- ScAlGe in Cmcm, r2SCAN structure, axes a < c < b: r²SCAN ballistic conductance per unit area across the (001) plane 0.333 ×10¹⁵ S/m², ballistic conductance per unit area across the (100) plane 0.478 ×10¹⁵ S/m², ballistic conductance per unit area across the (010) plane 0.318 ×10¹⁵ S/m², ballistic conductance per unit area across the (110) plane 0.461 ×10¹⁵ S/m², ballistic conductance per unit area across the (101) plane 0.433 ×10¹⁵ S/m², ballistic conductance per unit area across the (011) plane 0.339 ×10¹⁵ S/m²